Calculated properties

compound & space group & functional & result & experiment \\
\hline
Ti3Al3CN5 & P3m1 & MACE-MPA-0 (machine-learned potential) & C$_{44}$ 127.9 GPa; Poisson's ratio (Voigt–Reuss–Hill average) 0.251; aggregate compressional wave velocity V$_P$ 9.487 km/s; transverse sound velocity v$_t$ of the polycrystalline aggregate 5.469 km/s; elastic-constant Debye temperature T$_D$ 860.8 K & - \\
Ta$_2$CoAl$_3$ & R$\bar{3}$m, No. 166 & SevenNet-l3i5 (machine-learned potential) & C$_{44}$ 76.46 GPa; Poisson's ratio (Voigt–Reuss–Hill average) 0.303; aggregate compressional wave velocity V$_P$ 5.359 km/s; transverse sound velocity v$_t$ of the polycrystalline aggregate 2.848 km/s; elastic-constant Debye temperature T$_D$ 386.7 K & - \\
Nb$_5$Ag$_2$ & I4/mmm, No. 139 & PET-OMat-S (machine-learned potential) & C$_{44}$ 15.33 GPa; Poisson's ratio (Voigt–Reuss–Hill average) 0.414; aggregate compressional wave velocity V$_P$ 4.420 km/s; transverse sound velocity v$_t$ of the polycrystalline aggregate 1.694 km/s; elastic-constant Debye temperature T$_D$ 217.4 K & - \\
Pt5CdSi & P4/mmm & PET-OMat-S (machine-learned potential) & C$_{44}$ 52.24 GPa; Poisson's ratio (Voigt–Reuss–Hill average) 0.371; aggregate compressional wave velocity V$_P$ 3.958 km/s; transverse sound velocity v$_t$ of the polycrystalline aggregate 1.790 km/s; elastic-constant Debye temperature T$_D$ 237.2 K & - \\
ZrAu$_2$Al & P6$_3$/mmc, No. 194 & MACE-MPA-0 (machine-learned potential) & C$_{44}$ 54.35 GPa; Poisson's ratio (Voigt–Reuss–Hill average) 0.319; aggregate compressional wave velocity V$_P$ 4.275 km/s; transverse sound velocity v$_t$ of the polycrystalline aggregate 2.204 km/s; elastic-constant Debye temperature T$_D$ 276.9 K & - \\
LaF$_3$ & P6$_3$/m, No. 176 & PET-OMat-S+D3(BJ) (machine-learned potential) & C$_{44}$ 33.13 GPa; Poisson's ratio (Voigt–Reuss–Hill average) 0.341; aggregate compressional wave velocity V$_P$ 3.843 km/s; transverse sound velocity v$_t$ of the polycrystalline aggregate 1.887 km/s; elastic-constant Debye temperature T$_D$ 248.3 K & LaF3 (P-3c1): Poisson's ratio = 0.32; LaF3 (hexagonal, P-3c1): Debye temperature = 392 K \\
Ag$_2$PdAl$_3$ & P3m1, No. 156 & MACE-MPA-0 (machine-learned potential) & C$_{44}$ 22.43 GPa; Poisson's ratio (Voigt–Reuss–Hill average) 0.353; aggregate compressional wave velocity V$_P$ 4.072 km/s; transverse sound velocity v$_t$ of the polycrystalline aggregate 1.939 km/s; elastic-constant Debye temperature T$_D$ 255.3 K & - \\
In$_7$P$_2$As$_2$Sb$_3$ & R3m, No. 160 & MACE-MPA-0 (machine-learned potential) & C$_{44}$ 15.93 GPa; Poisson's ratio (Voigt–Reuss–Hill average) 0.328; empirical Vickers hardness estimate 2.779 GPa; aggregate compressional wave velocity V$_P$ 3.716 km/s; transverse sound velocity v$_t$ of the polycrystalline aggregate 1.879 km/s; elastic-constant Debye temperature T$_D$ 198.8 K & - \\